Simulation summary

- CrPaZrO6 [P-31c]: r2SCAN+U minimum chromium–oxygen bond distance d$_{min}$ 2.08 angstrom, minimum zirconium–oxygen bond distance d$_{min}$ 2.11 angstrom, minimum protactinium–oxygen bond distance d$_{min}$ 2.18 angstrom